Simulation summary

Calculations on WRhNi2 (P4/mmm) with HSE yield a volume per atom of 12.4 Å^3/atom.
Calculations on rhombohedral ZnSnF6(10-10) (R-3) (film 7.6 angstroms in thickness) with HSE yield a conduction band minimum below the vacuum level of 5.77 eV.
With HSE, we obtain for Nb on the Mo site (site 1 of 3) in orthorhombic Ti5Mo3N4 (Pmm2) (1 out of 6) a DOS within ~0.4 eV of EF of 0.430 states/eV per atom.
With DFT-LDA, we obtain for Bi on the Te site (site 1 of 2) in rhombohedral InSbTe2 (R3m) (1 out of 14) (remark: doubtful: it includes the strain energy of another functional's geometry) a substitutional energy of 0.25 eV.
With HISS, we obtain for monoclinic Y2V2O7(110) (C2/m) (film 10.7 angstroms in thickness) a net spin moment of 0.18 μB per atom.
With GGA-PBEsol, we obtain for triclinic BaIrO5 (P-1) an elastic Debye temperature θD of 272.9 K.
Calculations on tetragonal Ti3Rh2Pd(110) (P4/mmm) (film 8.2 angstroms in thickness) with r²SCAN+SOC yield a DOS within ~0.2 eV of EF of 1.077 states/eV per atom.
With M05-2X, we obtain for CaSiO3-walstromite a theoretical maximum gap around the Fermi energy of 9.709 eV and a theoretical energy gap between occupied and unoccupied states of 9.709 eV.
With r²SCAN+SOC, we obtain for trigonal Ba2IrZn6 (P-3m1) a DOS within ~0.4 eV of EF of 0.511 states/eV per atom.
Calculations on tetragonal PdCu2 (I4/mmm) with GGA-PBEsol yield a DOS within ~0.4 eV of EF of 0.342 states/eV per atom.
With r²SCAN+D4, we obtain for a free-standing 2D crystal of monoclinic LiTlCl4 (C2/m) (1-layer slab) a conduction band minimum below the vacuum level of 5.64 eV.
With r²SCAN, we obtain for a (10-11) film of MgPd6Ga8 (about 12 Å thick (on the ordered crystal's own axes), with In for the outermost Ga) a workfunction of 4.33 eV.
With GGA-PBEsol, we obtain for In on the Zn site in rhombohedral Zn2SbNi3O8 (R-3m) (1 out of 4) (remark: not the ground state) a DOS within ~0.4 eV of EF of 0.229 states/eV per atom, a spin polarization near the Fermi level of 54.21 %, a M_tot per cell of 11 μ_B and a largest local magnetic moment (spin contribution) of 1.427 μ_B.
Calculations on monoclinic Sc2Zr2O7(010) (C2/m) (film 4.4 angstroms in thickness) with HSE12 yield a conduction band minimum below the vacuum level of 1.79 eV.
With r²SCAN, we obtain for NaZnHgGaO4 (I-4) a volume per atom of 13.7 Å^3/atom.
Calculations on P on the N site in a sheet of HfNAt (1 out of 8) with r²SCAN (remark: doubtful) yield a substitutional energy of 3.22 eV.
Calculations on the neutral Po vacancy in tetragonal Rb2PoBr6 (I4/m) (36-atom host supercell) with r²SCAN+D3(BJ)-ATM yield a M_tot per cell of 4 μ_B and a largest local magnetic moment (spin contribution) of 0.662 μ_B.
With HSE, we obtain for the (10-10) surface of AgCuF6 (R-3) (6.1 Å film) a net spin moment of 0.12 μB per atom.
Calculations on the neutral Ti vacancy in tetragonal HfTiCu2Ge4 (P4mm) (32-atom host supercell) with r²SCAN yield a mean outward relaxation of the nearest neighbours around the defect of -0.029 Å and a maximum atomic displacement in the host lattice of 0.063 Å.
Calculations on monoclinic Ta2Mo6Se15Cl (Cm) with HSE06+D3(BJ) yield a DOS within ~0.4 eV of EF of 0.260 states/eV per atom.
Calculations on tetragonal CaAuBi2(100) (P4/nmm) (film 11.7 angstroms in thickness) with HSE yield a theoretical energy gap of 0.00 eV.
Calculations on monoclinic Y6C2NTe3(010) (C2/m) (film 16.9 angstroms in thickness) with HSE yield a workfunction of 3.07 eV.
With HSE, we obtain for the neutral Cd vacancy in monoclinic Na6CdGe2 (C2/m) (36-atom simulation cell, with respect to the elemental phases) (remark: doubtful: it includes the strain energy of another functional's geometry) an E_form of 1.38 eV.
With DFT-LDA, we obtain for monoclinic Pd4AuIn(100) (C2/m) (film 12.6 angstroms in thickness) a DOS within ~0.2 eV of EF of 0.615 states/eV per atom.
With r²SCAN+rVV10, we obtain for neutral Ni on the Mg site (site 1 of 3) in orthorhombic Mg5Pt6Ni (Immm) (36-atom host supercell) a spin polarization near the Fermi level of -37.18 %, a M_tot per cell of 3.901 μ_B and a largest local magnetic moment (spin contribution) of 0.948 μ_B.
Calculations on the (110) surface of ZrTi2V2N5 (I4/mmm) (4.2 Å film) with GGA-PBEsol yield a workfunction of 2.96 eV.
Calculations on monoclinic K2HgTe2(110) (C2/m) (film 14.6 angstroms in thickness) with PBEsol+D3 (remark: doubtful: it includes the strain energy of another functional's geometry) yield a surface formation energy of 0.27 J m-2.
With DFT-LDA, we obtain for cubic RuPdAs(110) (F-43m) (film 10.1 angstroms in thickness) a theoretical energy gap of 0.00 eV.
With r²SCAN+rVV10, we obtain for tetragonal Zr6Pb2O (P4/mnc) a DOS within ~0.4 eV of EF of 0.640 states/eV per atom.
Calculations on orthorhombic LiAlSi2O6 (C222) with GW (G0W0 from PBEsol) yield a theoretical energy gap of 7.93 eV.
Calculations on a free-standing 2D crystal of monoclinic Hf2TiS5Se (Cm) (2 monolayers) with rVV10 yield a cleaving energy of 0.41 J m-2.
Calculations on the (11-20) surface of CsScCdCl6 (P312) (13.3 Å film) with HSE yield a theoretical lowest direct bandgap of 4.918 eV.